Computed values

formula, case, functional, remark, result
Mo(110) (clean surface), "S atom (bonded to C, and to 2 Mo of the surface) of intact adsorbed COS, coverage 0.89 × 10¹⁴ cm⁻²", r2SCAN ΔSCF on r2SCAN+rVV10 geometries, "its lab check passed, but had no case like this; partly dissociated, with a bond stretched by over 18%; at best metastable, as a reacted form is lower", "S 2p3/2 BE (vs. E_F, one-point calibration to experiment) 161.90 eV"
"(OH + H)/Si(100)-(2×1) (one pair per dimer, all OH on one side of the row)", "S atom (in F2S, which has no bond to the surface; bonded to 2 F; accepting an H bond from O) of reacted SF4 (split into F2S (with no bond to the surface) and 2 × F (on Si)), coverage 0.85 × 10¹⁴ cm⁻²", HSE06 ΔSCF on r2SCAN+rVV10 geometries, "its lab check passed, but had no case like this; the surface is metastable, as it has a lower form; other products may be lower; less sure, as electrons probably drifted into a level that the hole pulls down; a charge-transfer final state, so the main line may lie higher", "S 2p3/2 BE (vs. E_vac of the adsorbate-free surface, one-point calibration to experiment) 170.92 eV"
"zinc-blende ZnS(110) at one H2S per top Zn, of which 1/3 have split into SH and H", "surface S atom (bonded to 3 Zn; accepting an H bond from N, accepting an H bond from S; 2.0 Å below the adsorbate-free surface's top heavy atom) beside reacted NH3 (turned into NH4 (with H from the slab, with no bond to the surface)), coverage 0.82 × 10¹⁴ cm⁻²", PBEsol ΔSCF on r2SCAN+rVV10 geometries, "its lab check passed, but had no case like this; the surface is metastable, as it has a lower form; other products may be lower", "S 2p3/2 BE (vs. E_vac of the adsorbate-free surface, one-point calibration to experiment) 166.25 eV; XPS chemical shift of S 2p3/2 from the substrate component -0.23 eV"
α-cristobalite SiO2(101) with 2.4 OSiMe3 and 2.4 OH per nm², "S atom (bonded to O of the surface; accepting 2 H bonds from O) of adsorbed atomic S, coverage 0.61 per nm²", HSE06 ΔSCF on r2SCAN+rVV10 geometries, "its lab check passed, but had no case like this; one of several forms of this termination; at best metastable, as a reacted form is lower; less sure, as electrons probably drifted into a level that the hole pulls down", "S 2p3/2 BE (vs. E_vac of the adsorbate-free surface, one-point calibration to experiment) 167.81 eV"
hydroxylated h-La2O3(0001) with 10.0 OH nm⁻², "S atom (in SH; bonded to H, and to La of the surface; accepting 5 H bonds from O) of reacted H2S (split into SH (on La) and H (on O)), coverage 0.83 × 10¹⁴ cm⁻²", PBEsol ΔSCF on r2SCAN+rVV10 geometries, "its lab check passed, but had no case like this; one of several forms of this termination; the surface is metastable, as it has a lower form; other products may be lower; a little less sure, as it converged slowly", "S 2p3/2 BE (vs. E_vac of the adsorbate-free surface, one-point calibration to experiment) 164.97 eV"